La<sub>2</sub>GaTe (001) surface (No. 63), film 8.7 angstroms in thickness by DFT-HSE06 (remark: doubtful: it includes the strain energy of another functional's geometry) → surface energy γ 0.88 J m⁻²
Ba5Nb4O15 (P-3m1), Re substituting for Nb (6-fold site), 1 in 4 by r²SCAN+rVV10 → net spin magnetization integrated over the cell 2 μ_B, largest single-site spin moment (m<sub>max</sub>) 0.999 μ_B
Y<sub>3</sub>Ru<sub>2</sub>Zn (110) surface (No. 123), film 9.6 angstroms in thickness by r²SCAN+SOC (remark: doubtful) → electronic DOS in a window of about ±0.2 eV centered on the Fermi energy 0.756 states/eV per atom
CsLi<sub>2</sub>Sb (100) surface (No. 59), film 9.5 angstroms in thickness by HISS+SOC → calculated bandgap energy 1.70 eV
Co<sub>6</sub>BSi<sub>2</sub> (No. 189), neutral Co-on-Si antisite, 27-atom supercell, referenced to the pure elements by DFT-PBEsol → E<sub>form</sub> 1.68 eV
Ag9Cu (C2/m) by EAM (force field) → shear modulus (VRH average) 30.85 GPa, modulus of elasticity (Hill average) 84.57 GPa, VRH Poisson's ratio 0.370, longitudinal sound speed in the polycrystalline material 3.805 km s⁻¹, polycrystalline transverse sound velocity 1.726 km s⁻¹, Debye temperature Θ<sub>D</sub> from the average sound velocity 227.2 K
MgScHf (100) surface (No. 129), film 11.1 angstroms in thickness by WC → WF 2.61 eV
LaFeSi<sub>3</sub> (No. 107), neutral missing Fe atom, 25-atom supercell, referenced to the pure elements by DFT (LDA) (remark: doubtful: it includes the strain energy of another functional's geometry) → E<sub>form</sub> 2.38 eV
ordered In<sub>0.5</sub>Ga<sub>0.5</sub>S (010) surface (No. 15), film 11.9 angstroms in thickness by DFT-r2SCAN → mean nearest-neighbor separation 2.455 Å, film thickness measured between the outermost atomic centers 10.28 Å, minimum atomic pair distance r<sub>min</sub> 2.255 Å
Ti<sub>3</sub>Au<sub>4</sub>Al (100) surface (No. 139), film 4.4 angstroms in thickness by PBEsol+DMFT → highest long-lived on-site d-electron moment in the paramagnetic (PM) phase 0.937 μ_B, maximum equal-time d-shell moment 1.839 μ_B, quasiparticle mass enhancement factor m*/m<sub>b</sub> 1.895
BaSr2Pd2 (Cmc21) by DFT-r2SCAN → cell volume per atom 34.5 Å^3/atom
Nb<sub>5</sub>Mo<sub>4</sub> (100) surface (No. 139), film 14.4 angstroms in thickness by HSE03 (remark: doubtful: it includes the strain energy of another functional's geometry) → surface energy γ 3.52 J m⁻²